B diffusion along the Σ7 (21-30)[0001] symmetric tilt grain boundary in hcp Ru was studied in DFT-r2SCAN (remark: this method missed its lab check), where its interstitial B E<sub>m</sub> ∥ [0001] equals 1.12 eV and its interstitial B E<sub>m</sub> ∥ [4-510] equals 2.27 eV.